Calculated properties

PBEsol run on wurtzite Al0.67Sc0.33N with 8.33% La on the cation sublattice, (0001) film, 0% biaxial strain, one Al28Sc16La4N48 SQS, single-domain (remark: not checked against measurements) finished: piezoelectric constant e33 = 2.55 C/m², piezoelectric constant e31 = -0.65 C/m², piezoelectric constant e15 = -0.44 C/m², piezoelectric constant e31,f of a clamped film = -2.23 C/m²
r2SCAN+rVV10 run on wurtzite-phase ZnO, stress-free, single domain finished: piezoelectric constant e33 = 1.33 C/m², piezoelectric constant e31 = -0.67 C/m², piezoelectric constant e15 = -0.53 C/m², piezoelectric constant e31,f of a clamped film = -1.38 C/m²
LDA run on wurtzite AlN with Zn on 16.7% of the cation sites and Hf on 16.7% of the cation sites, (0001) film at -3% biaxial strain, one quasi-random Al32Zn8Hf8N48 cell, single domain (remark: not checked against measurements) finished: piezoelectric constant e33 = 1.58 C/m², piezoelectric constant e31 = -0.78 C/m², piezoelectric constant e15 = -0.59 C/m², piezoelectric constant e31,f of a clamped film = -1.43 C/m²
r2SCAN+rVV10 run on polar orthorhombic (Pca21) HfO2 with uncompensated vacancies on 3.12% of the O sites, (001) film at 0% biaxial strain, Hf32O62 cell, single domain, axis 1 the long one and 3 along the polarization as counted from fluorite (remark: not checked against measurements) finished: piezoelectric constant e33 = -1.65 C/m², piezoelectric constant e31 = -1.42 C/m², piezoelectric constant e32 = -1.42 C/m², piezoelectric constant e15 = -0.19 C/m², piezoelectric constant e24 = 0.65 C/m²
r2SCAN run on Pca2₁ ZrO2 with 6.25% Al on cation sites, compensated by vacancies on 1.56% of O sites, (001) film, 0% biaxial strain, Zr30Al2O63 SQS cell, single domain, axis 1 = long axis, axis 3 ∥ P (fluorite reference) (remark: not checked against measurements) finished: piezoelectric constant e33 = -1.01 C/m², piezoelectric constant e31 = -1.18 C/m², piezoelectric constant e32 = -1.82 C/m², piezoelectric constant e15 = -0.16 C/m², piezoelectric constant e24 = 1.10 C/m²
PBEsol run on Ca and Sn co-doped wurtzite AlN (16.7% and 16.7% of cation sites, respectively), no applied stress, one SQS realization with cell contents Al32Ca8Sn8N48, uniformly poled (one domain) (remark: not checked against measurements) finished: piezoelectric constant e33 = 1.43 C/m², piezoelectric constant e31 = -0.66 C/m², piezoelectric constant e15 = -0.40 C/m², piezoelectric constant e31,f of a clamped film = -1.24 C/m²
r2SCAN+rVV10 run on Pca2₁ Hf0.5Zr0.5O2 with 6.25% Sc on cation sites, compensated by vacancies on 1.56% of O sites, (111) film, +3% biaxial strain, Hf15Zr15Sc2O63 SQS cell, single domain, axis 1 = long axis, axis 3 ∥ P (fluorite reference) (remark: not checked against measurements) finished: piezoelectric constant e33 = -1.74 C/m², piezoelectric constant e31 = -3.40 C/m², piezoelectric constant e32 = -2.43 C/m², piezoelectric constant e15 = -0.43 C/m², piezoelectric constant e24 = 0.82 C/m²
LDA run on wurtzite ZnO with 66.7% Mg on the cation sublattice, (0001) film, +2% biaxial strain, one Mg32Zn16O48 SQS, single-domain (remark: not checked against measurements) finished: piezoelectric constant e33 = 2.41 C/m², piezoelectric constant e31 = -0.71 C/m², piezoelectric constant e15 = -0.35 C/m², piezoelectric constant e31,f of a clamped film = -3.56 C/m²
r2SCAN run on hafnium-doped wurtzite GaN (18.8% of the cation sites) with 6.25% compensating cation vacancies, no applied stress, one SQS realization with cell contents Ga36Hf9N48, uniformly poled (one domain) (remark: not checked against measurements; functionals disagree widely) finished: piezoelectric constant e33 = 0.93 C/m²
r2SCAN run on wurtzite ZnO with In on 4.17% of the cation sites and compensating vacancies on 2.08% of the cation sites, stress-free, one quasi-random Zn45In2O48 cell, single domain (remark: not checked against measurements) finished: piezoelectric constant e33 = 1.93 C/m², piezoelectric constant e31 = -0.52 C/m², piezoelectric constant e15 = -0.49 C/m², piezoelectric constant e31,f of a clamped film = -1.68 C/m²
r2SCAN run on wurtzite AlN with 41.7% Er on the cation sublattice, no applied stress, one SQS realization with cell contents Al28Er20N48, uniformly poled (one domain) (remark: not checked against measurements) finished: piezoelectric constant e33 = 2.14 C/m², piezoelectric constant e31 = -0.71 C/m², piezoelectric constant e15 = -0.33 C/m², piezoelectric constant e31,f of a clamped film = -2.02 C/m²
r2SCAN+rVV10 run on wurtzite AlN with In on 50% of the cation sites, stress-free, one quasi-random Al24In24N48 cell, single domain (remark: not checked against measurements) finished: piezoelectric constant e33 = 1.33 C/m², piezoelectric constant e31 = -0.59 C/m², piezoelectric constant e15 = -0.41 C/m², piezoelectric constant e31,f of a clamped film = -1.05 C/m²
HSE06 run on Pca2₁ Hf0.5Zr0.5O2 with 12.5% Bi on cation sites, compensated by vacancies on 3.12% of O sites, mechanically free, single Hf14Zr14Bi4O62 SQS, monodomain, long axis as 1, polarization as 3, sign of P taken from the fluorite reference (remark: not checked against measurements) finished: piezoelectric constant e33 = -1.51 C/m², piezoelectric constant e31 = -2.25 C/m², piezoelectric constant e32 = -1.65 C/m², piezoelectric constant e15 = -0.49 C/m², piezoelectric constant e24 = 0.49 C/m²
LDA run on wurtzite GaN with 25% Sb on the cation sublattice, no applied stress, one SQS realization with cell contents Ga36Sb12N48, uniformly poled (one domain) (remark: not checked against measurements; the gap is narrow, which makes responses unsure; functionals disagree widely) finished: piezoelectric constant e33 = -0.36 C/m²
r2SCAN run on wurtzite Al0.67Sc0.33N with 16.7% Ga on the cation sublattice, (0001) film, +1% biaxial strain, one Al24Sc16Ga8N48 SQS, single-domain (remark: not checked against measurements) finished: piezoelectric constant e33 = 2.59 C/m², piezoelectric constant e31 = -0.64 C/m², piezoelectric constant e15 = -0.17 C/m², piezoelectric constant e31,f of a clamped film = -2.30 C/m²
r2SCAN run on Zn and Si co-doped wurtzite AlN (16.7% and 16.7% of cation sites, respectively), (0001) film, -3% biaxial strain, one Al32Zn8Si8N48 SQS, single-domain (remark: not checked against measurements) finished: piezoelectric constant e33 = 0.70 C/m², piezoelectric constant e31 = -0.72 C/m², piezoelectric constant e15 = -0.51 C/m², piezoelectric constant e31,f of a clamped film = -0.89 C/m²
PBEsol run on Pca2₁ HfO2 with 12.5% Tb on cation sites, compensated by vacancies on 3.12% of O sites, mechanically free, single Hf28Tb4O62 SQS, monodomain, long axis as 1, polarization as 3, sign of P taken from the fluorite reference (remark: not checked against measurements) finished: piezoelectric constant e33 = -0.68 C/m², piezoelectric constant e31 = -0.03 C/m², piezoelectric constant e32 = -1.00 C/m², piezoelectric constant e15 = 0.26 C/m², piezoelectric constant e24 = 0.69 C/m²
LDA run on wurtzite Al0.75Sc0.25N co-doped with Be on 4.17% of cation sites and O on 4.17% of anion sites, no applied stress, one SQS realization with cell contents Al34Sc12Be2N46O2, uniformly poled (one domain) (remark: not checked against measurements) finished: piezoelectric constant e33 = 2.58 C/m², piezoelectric constant e31 = -0.73 C/m², piezoelectric constant e15 = -0.27 C/m², piezoelectric constant e31,f of a clamped film = -2.27 C/m²
r2SCAN run on polar orthorhombic (Pca21) HfO2 with Lu on 3.12% of the cation sites and Ta on 3.12% of the cation sites, stress-free, one quasi-random Hf30LuTaO64 cell, single domain, axis 1 the long one and 3 along the polarization as counted from fluorite (remark: not checked against measurements) finished: piezoelectric constant e33 = -1.28 C/m², piezoelectric constant e31 = -1.92 C/m², piezoelectric constant e32 = -1.46 C/m², piezoelectric constant e15 = -0.30 C/m², piezoelectric constant e24 = 0.64 C/m²
r2SCAN run on wurtzite Al0.67Sc0.33N with Ca on 12.5% of the cation sites and compensating vacancies on 4.17% of the N sites, stress-free, one quasi-random Al26Sc16Ca6N46 cell, single domain (remark: not checked against measurements; linear only in small strains) finished: piezoelectric constant e33 = 2.90 C/m², piezoelectric constant e31 = -0.64 C/m², piezoelectric constant e15 = -0.26 C/m², piezoelectric constant e31,f of a clamped film = -2.82 C/m²
LDA run on Pca2₁ ZrO2 with 6.25% Ga on cation sites, compensated by vacancies on 1.56% of O sites, (001) film, +3% biaxial strain, Zr30Ga2O63 SQS cell, single domain, axis 1 = long axis, axis 3 ∥ P (fluorite reference) (remark: not checked against measurements) finished: piezoelectric constant e33 = -2.19 C/m², piezoelectric constant e31 = -2.28 C/m², piezoelectric constant e32 = -1.91 C/m², piezoelectric constant e15 = -0.48 C/m², piezoelectric constant e24 = 0.79 C/m²
r2SCAN+rVV10 run on wurtzite Al0.67Sc0.33N with 8.33% B on the cation sublattice, no applied stress, one SQS realization with cell contents Al28Sc16B4N48, uniformly poled (one domain) (remark: not checked against measurements) finished: piezoelectric constant e33 = 2.15 C/m², piezoelectric constant e31 = -0.80 C/m², piezoelectric constant e15 = -0.26 C/m², piezoelectric constant e31,f of a clamped film = -2.17 C/m²
r2SCAN+rVV10 run on wurtzite ZnO with Mg on 33.3% of the cation sites, (0001) film at +2% biaxial strain, one quasi-random Zn32Mg16O48 cell, single domain (remark: not checked against measurements) finished: piezoelectric constant e33 = 1.88 C/m², piezoelectric constant e31 = -0.57 C/m², piezoelectric constant e15 = -0.39 C/m², piezoelectric constant e31,f of a clamped film = -1.95 C/m²
PBEsol run on Mg and Zr co-doped wurtzite GaN (25% and 25% of cation sites, respectively), no applied stress, one SQS realization with cell contents Ga24Mg12Zr12N48, uniformly poled (one domain) (remark: not checked against measurements) finished: piezoelectric constant e33 = 2.78 C/m², piezoelectric constant e31 = -0.52 C/m², piezoelectric constant e15 = -0.27 C/m², piezoelectric constant e31,f of a clamped film = -2.49 C/m²
LDA run on wurtzite AlN with Li on 2.08% of the cation sites and Ti on 4.17% of the cation sites, stress-free, one quasi-random Al45Ti2LiN48 cell, single domain (remark: not checked against measurements) finished: piezoelectric constant e33 = 1.79 C/m², piezoelectric constant e31 = -0.66 C/m², piezoelectric constant e15 = -0.34 C/m², piezoelectric constant e31,f of a clamped film = -1.29 C/m²
PBEsol run on polar o-phase (Pca21) ZrO2 containing uncompensated O vacancies at a site concentration of 3.12%, Zr32O62 cell, single-domain (111) film at +2% equibiaxial strain, index 1 for the long axis and 3 for the direction of polarization with respect to fluorite (remark: not checked against measurements) finished: piezoelectric constant e33 = -1.82 C/m², piezoelectric constant e31 = -2.01 C/m², piezoelectric constant e32 = -1.89 C/m², piezoelectric constant e15 = -0.36 C/m², piezoelectric constant e24 = 0.79 C/m²
PBEsol run on Mg and Si co-doped wurtzite AlN (16.7% and 16.7% of cation sites, respectively), (0001) film, +3% biaxial strain, one Al32Mg8Si8N48 SQS, single-domain (remark: not checked against measurements) finished: piezoelectric constant e33 = 2.20 C/m², piezoelectric constant e31 = -0.45 C/m², piezoelectric constant e15 = -0.13 C/m², piezoelectric constant e31,f of a clamped film = -1.39 C/m²
r2SCAN run on polar orthorhombic (Pca21) ZrO2 with Ce on 12.5% of the cation sites, (001) film at +2% biaxial strain, one quasi-random Zr28Ce4O64 cell, single domain, axis 1 the long one and 3 along the polarization as counted from fluorite (remark: not checked against measurements) finished: piezoelectric constant e33 = -2.36 C/m², piezoelectric constant e31 = -3.52 C/m², piezoelectric constant e32 = -2.26 C/m², piezoelectric constant e15 = -0.56 C/m², piezoelectric constant e24 = 0.51 C/m²
r2SCAN run on wurtzite GaN with La on 8.33% of the cation sites, (0001) film at -1% biaxial strain, one quasi-random Ga44La4N48 cell, single domain (remark: not checked against measurements) finished: piezoelectric constant e33 = 0.73 C/m², piezoelectric constant e31 = -0.54 C/m², piezoelectric constant e15 = -0.41 C/m², piezoelectric constant e31,f of a clamped film = -0.76 C/m²
PBEsol run on wurtzite GaN with Gd on 50% of the cation sites, stress-free, one quasi-random Ga24Gd24N48 cell, single domain (remark: not checked against measurements) finished: piezoelectric constant e33 = 2.23 C/m², piezoelectric constant e31 = -0.62 C/m², piezoelectric constant e15 = -0.19 C/m², piezoelectric constant e31,f of a clamped film = -2.12 C/m²
r2SCAN+rVV10 run on polar orthorhombic (Pca21) ZrO2 with 12.5% Ge on the cation sites, the dopants clustered on neighbouring sites, cell and ions relaxed to zero stress, Zr28Ge4O64 cell, single-domain state, 1 along the long axis, 3 along P measured from the fluorite phase (remark: not checked against measurements) finished: piezoelectric constant e33 = -1.99 C/m², piezoelectric constant e31 = -1.80 C/m², piezoelectric constant e32 = -1.84 C/m², piezoelectric constant e15 = -0.35 C/m², piezoelectric constant e24 = 0.70 C/m²
HSE06 run on wurtzite Al0.75Sc0.25N with 2.08% La on the cation sublattice, no applied stress, one SQS realization with cell contents Al35Sc12LaN48, uniformly poled (one domain) (remark: not checked against measurements) finished: piezoelectric constant e33 = 2.23 C/m², piezoelectric constant e31 = -0.69 C/m², piezoelectric constant e15 = -0.33 C/m², piezoelectric constant e31,f of a clamped film = -1.83 C/m²